DFT results

| compound | case | functional | remark | result |
|---|---|---|---|---|
| elementary step SiCl4* → SiCl3* + Cl* on CoSi2(111) (Si termination) with CH2CHCH2 pre-adsorbed at 6.3 per nm² | 1.12 nm² cell | rev-vdW-DF2 | this method missed its lab check on clean surfaces' barriers; the surface itself rearranges; the barrier may be too high, as the path starts above the reactants' lowest state; the layer rearranges into a higher form than its reference, and a lower one may exist; the search may have missed a lower arrangement of the layer; the barrier may be too low, as DFT didn't follow the whole path | energy barrier for the surface reaction from the adsorbed initial state 2.40 eV |
| the reaction Ni(CH2CHCH2)(Cp)* → Ni(CH2CHCH)(Cp)* + H* on Al/Ni-terminated NiAl(110) precovered with 22.4 Ni per nm² | 0.94 nm² cell | optB88-vdW//rev-vdW-DF2 | the same calculation in rev-vdW-DF2 missed its lab check on clean surfaces' barriers; the surface itself rearranges; the program warned about an electronic state; an adsorbate's ring lies on the surface, and has nearly left its metal; an adsorbed state may be short-lived; the layer rearranges into a higher form than its reference, and a lower one may exist; only an estimate, as no saddle converged | energy barrier for the surface reaction from the adsorbed initial state 0.69 eV |
| decomposition of chemisorbed or physisorbed C2H6 to surface-bound C2H5 and H on Al/Ru-terminated RuAl(110) | - | r2SCAN+rVV10//rev-vdW-DF2 | the same calculation in rev-vdW-DF2 missed its lab check; the slab's lower magnetic state isn't used | energy barrier for the surface reaction from the adsorbed initial state 0.65 eV; energy of the activated complex relative to the reactant in the gas phase 0.20 eV |
| reaction Cu(P(CH3)3)(acac)* → Cu(acac)* + P(CH3)3* on Al-terminated θ-CuAl2(001) precovered with 15.9 Al per nm² | 1.83 nm² cell, acac: acetylacetonate | rev-vdW-DF2 | this method missed its lab check on clean surfaces' barriers; an adsorbed state may be short-lived | energy barrier for the surface reaction from the adsorbed initial state 0.38 eV |
| surface dissociation step O2(ad) → 2 O(ad) on rhodium(211) with a pre-existing chlorine coverage of 5.6 atoms per nm² | 1.07 nm² cell | r2SCAN+rVV10//rev-vdW-DF2 | the same calculation in rev-vdW-DF2 missed its lab check on clean surfaces' barriers; an adsorbed state may be short-lived; the saddle is mainly another motion than the bond's breaking; the slab's lower magnetic state isn't used | energy barrier for the surface reaction from the adsorbed initial state 0.10 eV |
| surface dissociation step H2(ad) → 2 H(ad) on ruthenium(0001) with a pre-existing chlorine coverage of 6.9 atoms per nm² | 1.02 nm² cell | r2SCAN+rVV10//rev-vdW-DF2 | the same calculation in rev-vdW-DF2 missed its lab check on clean surfaces' barriers; the top lies below the separated reactants or products | energy barrier for the surface reaction from the adsorbed initial state -0.07 eV; activation barrier for the back reaction starting from separately adsorbed products 0.68 eV |
| Zn(C2H5)2(ads) → Zn(C2H5)(ads) + C2H5(ads) on Br-covered Mo(110), initial Br coverage 5.3 atoms nm⁻² | 1.12 nm² cell | RPBE//rev-vdW-DF2 | the layer rearranges into a higher form than its reference, and a lower one may exist; the reactant is unbound in this method, so this means little; the top lies below the separated reactants or products | energy barrier for the surface reaction from the adsorbed initial state -0.03 eV |
| the reaction Al(C2H5)F* → Al(C2H5)* + F* on Al-terminated D023-ZrAl3(110) | - | r2SCAN+rVV10//rev-vdW-DF2 | the same calculation in rev-vdW-DF2 missed its lab check | energy barrier for the surface reaction from the adsorbed initial state 0.49 eV |
| elementary step TiBr4* → TiBr3* + Br* on Al3Ti(110) (Al termination) with C2H5 pre-adsorbed at 5.7 per nm² | 1.4 nm² cell | optB88-vdW//rev-vdW-DF2 | the same calculation in rev-vdW-DF2 missed its lab check on clean surfaces' barriers; the barrier may be too high, as the path starts above the reactants' lowest state; the program warned about an electronic state; the layer rearranges into a higher form than its reference, and a lower one may exist; only an estimate, as no saddle converged | energy barrier for the surface reaction from the adsorbed initial state 1.18 eV; energy of the activated complex relative to the reactant in the gas phase 0.62 eV |
| the reaction Sc(Me-amd)3* → Sc(Me-amd)2* + Me-amd* on Sc/Si-terminated ScSi(010) (axes c < a < b) | Me-amd: N,N'-dimethylacetamidinate | RPBE//rev-vdW-DF2 | DFT didn't follow the whole path | energy barrier for the surface reaction from the adsorbed initial state 0.87 eV; energy of the activated complex relative to the reactant in the gas phase 0.00 eV |
| splitting of surface-bound Si2Cl6 into surface-bound SiCl2SiCl3 and one chlorine adatom on the silicon/titanium-terminated (131) face of C54 TiSi2 (a-axis shortest, c-axis longest) | - | r2SCAN+rVV10//rev-vdW-DF2 | the same calculation in rev-vdW-DF2 missed its lab check; the saddle is mainly another motion than the bond's breaking | energy barrier for the surface reaction from the adsorbed initial state 0.19 eV; energy of the activated complex relative to the reactant in the gas phase -1.02 eV |
| reaction Al(Me-amd)Cl2* → Al(Me-amd)Cl* + Cl* on Al/Cu-terminated η2-CuAl(001) (axes b < c < a) | Me-amd: N,N'-dimethylacetamidinate | RPBE//rev-vdW-DF2 | - | energy barrier for the surface reaction from the adsorbed initial state 0.48 eV; energy of the activated complex relative to the reactant in the gas phase -0.11 eV |